Calculated properties

At the PBE0 level, the Ga_In-Al_In associate in bixbyite indium(III) oxide shows a binding energy (Al_In¹⁺ + Ga_In⁰ → (Al_In–Ga_In)¹⁺, isolated defects minus complex) of 0.12 eV and a binding energy (Al_In⁰ + Ga_In⁰ → (Al_In–Ga_In)⁰, isolated defects minus complex) of -0.14 eV. According to hybrid DFT (HSE06), the Zr_La-N_O associate in A-type lanthana (remark: a level of Zr_La(0) may be missing) has a binding energy (neutral defects, isolated defects minus complex) of 3.00 eV. According to PBE0, the Cuᵢ-N_O associate in monoclinic hafnia in P2₁/c, monoclinic (remark: the host may rearrange around N_O–Cu_i(+6); N_O–Cu_i(+6) may not be converged) has a binding energy (N_O⁴⁺ + Cuᵢ²⁺ → (N_O–Cuᵢ)⁶⁺, isolated defects minus complex) of -1.54 eV. According to hybrid DFT (HSE06), a vacancy of O next to interstitial H in monoclinic ZrO2 in P21/c (remark: the atom fills the vacancy) has a binding energy (V_O⁰ + Hᵢ¹⁺ → (V_O–Hᵢ)¹⁺, isolated defects minus complex) of 2.67 eV and a binding energy (V_O¹⁺ + Hᵢ¹⁻ → (V_O–Hᵢ)⁰, isolated defects minus complex) of 1.77 eV. According to hybrid DFT (HSE06), the N_O-B_Si associate in tetragonal HfSiO₄ (hafnium silicate) in I4₁/amd, tetragonal (remark: B_Si–N_O(+4) has rearranged away from the named sites; N_O(+5) may not be converged; the host may rearrange around N_O(+5)) has a binding energy (Fermi energy at the valence band edge, isolated defects minus complex) of 2.90 eV. According to hybrid DFT (HSE06), the V_As-Si_As associate in GaAs (gallium arsenide) (remark: v_As can rearrange into a lower defect) has a binding energy (Si_As¹⁻ + V_As³⁺ → (Si_As–V_As)²⁺, isolated defects minus complex) of 0.85 eV, a binding energy (Si_As¹⁻ + V_As¹⁺ → (Si_As–V_As)⁰, isolated defects minus complex) of 0.41 eV and a binding energy (Si_As¹⁻ + V_As¹⁻ → (Si_As–V_As)²⁻, isolated defects minus complex) of -0.12 eV. At the PBE0 level, Al on Hf's site next to F on O's site in HfZrO4 in Pc (an ordered alloy) shows a binding energy (Al_Hf⁰ + F_O¹⁺ → (Al_Hf–F_O)¹⁺, isolated defects minus complex) of 0.22 eV, a binding energy (Al_Hf¹⁻ + F_O¹⁺ → (Al_Hf–F_O)⁰, isolated defects minus complex) of 0.58 eV, a binding energy (Al_Hf¹⁻ + F_O⁰ → (Al_Hf–F_O)¹⁻, isolated defects minus complex) of 0.44 eV and a binding energy (Al_Hf¹⁻ + F_O¹⁻ → (Al_Hf–F_O)²⁻, isolated defects minus complex) of 0.33 eV. At the PBE0 level, the N_O-F_O associate in monoclinic InGaZnO₄ (IGZO) in P2/m, monoclinic (ordered mixed crystal) (remark: the host may rearrange around N_O(+2)) shows a binding energy (F_O¹⁺ + N_O²⁺ → (F_O–N_O)³⁺, isolated defects minus complex) of -0.68 eV.